DFT results

With RPBE, we obtain for chlorine adatom on a clean aluminum (111) surface (coverage 0.91 per nm²) a shortest Cl-Al bond length between adsorbate and surface of 2.21 Å.
Calculations on HCl on hydroxyl-covered α-Al2O3 (1-102) with μ1-OH and bridging OH densities of 4.1 and 4.1 nm⁻², respectively (coverage 0.82 per nm², reacted: split into Cl (on Al) and H (on O), 1 Cl-H bond opened) with r²SCAN+rVV10 yield a shortest Cl-Al bond length between adsorbate and surface of 2.25 Å, a shortest H-O bond length between adsorbate and surface of 0.97 Å and a min. d(H···Cl), H-bond with surface O-H as the donor of 2.08 Å.
With rev-vdW-DF2, we obtain for atomic chlorine on the aluminum-terminated (110) face of γ-TiAl a minimum adsorbate–surface Cl–Al distance of 2.40 Å.
Calculations on adsorbed AlCl4 on Al/Sc-terminated Al3Sc(111) with rev-vdW-DF2 (remark: some starts fell apart, so it may be short-lived) yield a minimum adsorbate–surface Cl–Al distance of 2.77 Å, a minimum adsorbate–surface Cl–Sc distance of 2.62 Å and a length of the longest Al-Cl bond within the adsorbed species of 2.22 Å.
With rev-vdW-DF2, we obtain for AlCl3I adsorbed on Al-terminated Al3Ta(110) (remark: some starts fell apart, so it may be short-lived) a minimum adsorbate–surface Cl–Al distance of 2.57 Å, a length of the longest Al-Cl bond within the adsorbed species of 2.20 Å and a d(Al–I) in the adsorbate of 2.57 Å.